DFT results

At the DFT (r2SCAN) level, CsSc₂Zr₁₄Ga₄Si₁₀Sb₂ [#65] shows an E_surf for the lowest-energy termination of the most easily formed face of 0.28 J m-2 and a work function ϕ of the energetically favoured termination of the easiest-to-form crystal face of 1.71 eV.

At the DFT (r2SCAN) level, NbAs [I41md] shows an E_surf for the lowest-energy termination of the most easily formed face of 1.65 J m-2 and a work function ϕ of the energetically favoured termination of the easiest-to-form crystal face of 4.67 eV.

According to r²SCAN+D4, Sb9Te [R-3m] has an E_surf for the lowest-energy termination of the most easily formed face of 0.06 J m-2 and a work function ϕ of the energetically favoured termination of the easiest-to-form crystal face of 5.12 eV.

At the DFT (r2SCAN) level, Ba₅PtAuAl₁₈ [#2] shows an E_surf for the lowest-energy termination of the most easily formed face of 0.73 J m-2.

At the DFT (r2SCAN) level, Fe₇AlB₆ [#51] (element: Al) shows an E_surf for the lowest-energy termination of the most easily formed face of 1.97 J m-2, a work function ϕ of the energetically favoured termination of the easiest-to-form crystal face of 4.05 eV and an Al fraction of the lowest-energy surface in top view of 89 %.

According to DFT (r2SCAN), Sc₃NbO [#221] has an E_surf for the lowest-energy termination of the most easily formed face of 0.75 J m-2 and a work function ϕ of the energetically favoured termination of the easiest-to-form crystal face of 2.79 eV.

According to DFT (r2SCAN), La₅O₄Se₂F₂ [#166] has an E_surf for the lowest-energy termination of the most easily formed face of 0.43 J m-2 and a work function ϕ of the energetically favoured termination of the easiest-to-form crystal face of 2.23 eV.

At the DFT (r2SCAN) level, Ca₅Si₄B₃₀ [#51] (element: Si) shows an E_surf for the lowest-energy termination of the most easily formed face of 1.24 J m-2, a work function ϕ of the energetically favoured termination of the easiest-to-form crystal face of 5.28 eV and a Si fraction of the lowest-energy surface in top view of 96 %.

According to DFT (r2SCAN), BaLa₃Cu₂N₄ [#38] has an E_surf for the lowest-energy termination of the most easily formed face of 0.42 J m-2 and a work function ϕ of the energetically favoured termination of the easiest-to-form crystal face of 1.43 eV.

According to DFT (r2SCAN), BaMn₄FeGe₂Sb [#123] has an E_surf for the lowest-energy termination of the most easily formed face of 0.59 J m-2 and a work function ϕ of the energetically favoured termination of the easiest-to-form crystal face of 1.23 eV.

At the DFT (r2SCAN) level, CsCu₅AuP₂ [#123] shows an E_surf for the lowest-energy termination of the most easily formed face of 0.32 J m-2.

According to DFT (r2SCAN), Ba₃YIn₂O₄ [#113] has an E_surf for the lowest-energy termination of the most easily formed face of 0.47 J m-2 and a work function ϕ of the energetically favoured termination of the easiest-to-form crystal face of 0.96 eV.